Computed values

| Compound | System | Functional | Remark | Result |
|---|---|---|---|---|
| Pt_2 cluster on the clean NiAl(110) surface | lowest heaped or upright form | r2SCAN+rVV10 | - | r_min(Pt-Pt) within the cluster 2.34 angstrom; shortest interatomic distance to Ni in the surface 2.39 angstrom; Q_Bader of the cluster -1.49 e; net spin magnetisation of the cluster by Hirshfeld partitioning 0.0 μ_B; cluster–substrate binding energy excluding the relaxation of the detached cluster (positive = bound) 4.69 eV |
| a 4-atom Pt cluster on bare RuO2(110) | lowest flat-lying form | GGA-PBEsol | the slab's magnetism may be an artefact | r_min(Pt-Pt) within the cluster 2.46 angstrom; shortest interatomic distance to O in the surface 2.04 angstrom; Q_Bader of the cluster 0.86 e; net spin magnetisation of the cluster by Hirshfeld partitioning 0.0 μ_B; cluster–substrate binding energy excluding the relaxation of the detached cluster (positive = bound) 7.70 eV |